Simulation summary

With r2SCAN, we obtain for Ti₅VPd₄ in P4/mmm, tetragonal a V-site Vzz of 5.24 ×10²¹ V/m², an asymmetry parameter η of the V EFG tensor of 0.00, a size of the V NMR quadrupolar coupling CQ of 6.59 MHz and a highest pure quadrupole resonance frequency of vanadium of 1.41 MHz.